## Mo2Mn2VCo [C2/m, no. 12]
SG4 results
average volume per atom: 12.3 Å3/atom

## Cu4GaGe [Imma, no. 74], point defect Pt_{Cu} (next to 7 Cu, 4 Ga and 1 Ge), 6.25% Pt
DFT-r2SCAN results
remark: doubtful: the cells may differ in a second way, such as a distortion that only some of them made, so their differences needn't come from the stated change
a-axis length: 4.216 Å
b: 15.74 Å
lattice parameter c: 4.746 Å
average nearest-neighbor distance at the 12-coordinate dopant site: 2.650 Å
relative variation of the volume per atom: 2.014 %

## A15 Ta3Sn, point defect Y_{Ta}, 1 in 24
DFT-PBEsol results
DOS near E_F (about ±0.4 eV): 0.980 states/eV per atom

## Rh2CoSe6, (100)-oriented film, about 9 Å thick (on the ordered crystal's own axes), with S for the outermost Se
HSEsol+SOC results
remark: doubtful: the average over energy may be far from the value at the Fermi level itself, and can even change the other way
DOS near E_F (about ±0.2 eV): 0.544 states/eV per atom

## SnGeSi10 [P3m1, no. 156], point defect In_{Sn}, 1 in 4
DFT (LDA) results
remark: doubtful
ΔE_sub: 0.37 eV

## MoAl2 [Cmcm, no. 63], (001) surface, 11.0 Å film
DFT-PBEsol results
surface energy σ: 2.40 J/m²

## Rh5Zn4Si [P4/mmm, no. 123], (110) surface, 4.2 Å film
rev-vdW-DF2 results
electron work function: 4.98 eV

## La2Pt3InGe4 [P-4m2, no. 115], neutral point defect La_{Pt} (4-fold site), 30-atom cell
DFT-PBEsol results
DOS near E_F (about ±0.4 eV): 0.407 states/eV per atom